At the r2SCAN+rVV10//rev-vdW-DF2 level, N2H4 decomposition (N2H4* → 2 NH2*) on Ir(111) predosed with 1.2 EtCp per nm² (surface cell area 1.61 nm²) (remark: not checked against measurements) shows a reaction energy (each species adsorbed separately) of -1.20 eV.
According to r2SCAN+rVV10//rev-vdW-DF2, the reaction Mo(acac)2* → Mo(acac)* + acac* on Mo(111) (acac: acetylacetonate) (remark: this method puts whole depositions too far uphill) has a reaction energy (each species adsorbed separately) of -0.22 eV.
According to rev-vdW-DF2, the reaction Al(Me-amd)(CH3)* → Al(Me-amd)* + CH3* on Al/Cu-terminated η2-CuAl(001) (axes b < c < a) (Me-amd: N,N'-dimethylacetamidinate) (remark: this method puts whole depositions too far uphill) has a reaction energy (each species adsorbed separately) of 0.72 eV.
At the r2SCAN+rVV10//rev-vdW-DF2 level, the reaction AlH(CH3)2* + RuCl2(CO)3* → AlH(CH3)2Cl* + RuCl(CO)3* on the Al/Ru-terminated RuAl(110) surface (remark: this method puts whole depositions too far uphill; the slab's lower magnetic state isn't used) shows a reaction energy (each species adsorbed separately) of -0.34 eV.
According to HSE06-D3(BJ)//r2SCAN+rVV10 with a ωB97M-V cluster correction, the reaction O-H* + O-Al(OH)2* → (O)2Al(OH)* + H2O (condensation; following O-H* + AlMe3 → O-AlMe2* + CH4 and then O-AlMe2* + H2O → O-AlMe(OH)* + CH4 and then O-AlMe(OH)* + H2O → O-Al(OH)2* + CH4; the grafted Al is bonded to one O and one OH of the surface) on a-SiO2 at a surface coverage of 4.1 OH/nm² (1.45 nm² supercell) (remark: not checked against measurements; one patch of a glass that a learned potential made) has a reaction energy (to the separated products) of 1.53 eV, a reaction energy (to the adsorbed products, before desorption) of 0.03 eV and a desorption energy of the gaseous product of 1.50 eV.